CH3NH adsorbed on Si-terminated tetragonal MoSi2(112)
functional: rev-vdW-DF2
net Bader charge of the adsorbate: -0.73 e
adsorbate-induced work function change, one adsorbate per 1.24 nm²: -0.36 eV
highest harmonic vibrational frequency of the adsorbate: 3461 1/cm

an O vacancy with added 2 H near the interface of amorphous Al2O3 on bixbyite In2O3(001), 2.4 Å into the bixbyite In2O3 from interface 1
functional: DFT (r2SCAN)
remark: one site in one model; one charge is only metastable; the passivant doesn't stay bonded at the defect; a nearby site is lower; a lower state of another sort isn't counted; its depth differs with its charge; the same calculation in HSE06 missed its lab check
thermodynamic charge transition level ε(+4/+3) above the valence-band maximum of bixbyite In₂O₃: 1.72 eV

decomposition of adsorbed MoO to Mo and O adatoms on Mo(110) precovered with 7.1 × 10¹⁴ C atoms/cm², 1.12 nm² cell
functional: r2SCAN+rVV10//rev-vdW-DF2
remark: the same calculation in rev-vdW-DF2 missed its lab check on clean surfaces' barriers; the layer has a lower arrangement that the search missed; the surface itself rearranges; the layer rearranges into a higher form than its reference, and a lower one may exist; the search may have missed a lower arrangement of the layer; may include a further rebuilding of the surface; only an estimate, as no saddle converged
transition-state energy relative to that on the clean surface, both referenced to the gas phase: -1.10 eV

InGaZnO₄ (IGZO) (space group P2/m), complex formed by Al at the Zn position and a missing Zn atom (AlZn–VZn), Ga and Zn ordered in rows, charge 0, spin 1/2, about C1 symmetry, nucleus: In with 6 O at 2.10 to 2.28 Å, 4.62 Å from the atom with the most spin
functional: hybrid DFT (HSE06)
remark: this charge is never the stable one
¹¹⁵In nuclear quadrupole coupling constant: 221 MHz
quadrupolar asymmetry parameter η_Q: 0.72
local spin population from Voronoi analysis: 0.000 electrons
PAW-sphere s spin population of the atom: -0.001 electrons

clean W(110) compared with amorphous SiO₂ with an OH density of 4.1 nm⁻², initial uptake of tetraisopropoxohafnium after the inhibitor bis(dimethylamino)dimethylsilane (100 Pa; a full layer wherever it stays), precursor at 10 Pa
functional: transition-state theory on optB88-vdW//r2SCAN+rVV10 (no better than guessing on published processes)
remark: r2SCAN+rVV10 missed its lab check on sticking probabilities; first steps on ideal surfaces, not a film's selectivity; one patch of a glass that a learned potential made; the slab has a lower form; this approach missed its lab check on selectivity; uptake on SiO2 may be too high; uptake on W(110) may be too high
log10 of the W(110)/SiO₂ uptake rate ratio at 150 °C: -10.1
log10 of the W(110)/SiO₂ uptake rate ratio at 250 °C: -8.4
log10 of the W(110)/SiO₂ uptake rate ratio at 350 °C: -7.3

bare monoclinic HfO2(-111), etch step *Hf + *OH + HBr(g) → *Hf-Br + H2O(g) (HBr turning OH into H2O; once the site has reacted with 1 HBr), 1.31 nm² cell
functional: RPBE//r2SCAN+rVV10
remark: not checked against measurements
intrinsic activation energy (relative to the adsorbed reactant): 0.10 eV
E_TS relative to the separated reactants: 0.20 eV
activation energy of the reverse reaction, measured from the adsorbed products: 0.36 eV

4H-silicon carbide, complex formed by a missing C atom and the H interstitial (v_C–Hᵢ), 4H polytype, charge -1, on the C site with 4 Si at 1.89 Å, atom: Si with 3 C at 1.90 to 1.99 Å and 1 Si at 2.61 Å, 1.7 Å from the defect
functional: r2SCAN ΔSCF
remark: such values missed their lab check; the frozen core may make Si's shifts 10 to 20% too large
ΔE_B(Si 2p) relative to the same site in the perfect lattice: -0.78 eV
Si 2p core-level shift with respect to the site-averaged pristine bulk value: -0.76 eV
initial-state Si 2p binding-energy shift with respect to the corresponding site in the pristine crystal: -0.24 eV
ΔE_B(Si 2p) due to final-state effects (vs. the same site in the pristine host): -0.54 eV

silicon-I, complex formed by a substitutional Au impurity and the F interstitial (Au_Si–Fᵢ), charge +1, spin 1/2, about Cs symmetry, nucleus: Si with 3 Si at 2.33 to 2.36 Å and 1 Au at 2.44 Å, 4.18 Å from the atom with the most spin, mean of 2 alike
functional: PBEsol on HSE06 geometries
local spin population from Voronoi analysis: 0.062 electrons

gas-phase dissociative electron attachment e⁻ + 4-MeOC6H4NH2 → C6H6NO (SMILES Nc1ccc([O])cc1) + CH3⁻, parent molecule: 4-methoxyaniline
functional: B2GP-PLYP-D3(BJ)//ωB97X-D3(BJ)
remark: not checked against measurements; spin-contaminated
thermochemical threshold E_th(0 K): 2.52 eV

gas-phase dissociative electron attachment e⁻ + PMe2(iPr) → PMe2⁻ + iPr
functional: PBE0-D3(BJ)//ωB97X-D3(BJ)
remark: not checked against measurements
thermochemical threshold E_th(0 K): 2.27 eV

cleavage of the Si–O bond by aqueous OH⁻ in the Si(OSiH₃)(OH)₂-OSiH₃ cluster model of SiO₂, 3 further explicit waters, etchant at 1 mol/L, associative path
functional: LC-ωPBE-D3(BJ)/SMD//B3LYP-D4
remark: this method missed its lab check
overall free-energy barrier ΔG‡ (25 °C, largest climb from the reactants or any earlier minimum): 58.4 kJ mol⁻¹
log10(k_Eyring/s⁻¹) per bond at 25 °C with 1 mol/L etchant: 2.6

CH₃-terminated amorphous SiO₂ (4.1 Si-CH₃ nm⁻²), C atom (in a molecule with no bond to the surface; bonded to 3 H and Hf) of intact adsorbed Hf(MeCp)2Me(OMe), coverage 0.69 per nm²
functional: r2SCAN ΔSCF on r2SCAN+rVV10 geometries
remark: not checked against measurements; one small patch, and a learned potential made the glass
core-level C 1s binding-energy shift (relative to C bonded to 3 H and Hf in gaseous Hf(MeCp)2Me(OMe)): -0.71 eV
initial-state part of the C 1s shift (relative to C bonded to 3 H and Hf in gaseous Hf(MeCp)2Me(OMe)): -0.20 eV
final-state (screening) part of the C 1s shift (relative to C bonded to 3 H and Hf in gaseous Hf(MeCp)2Me(OMe)): -0.51 eV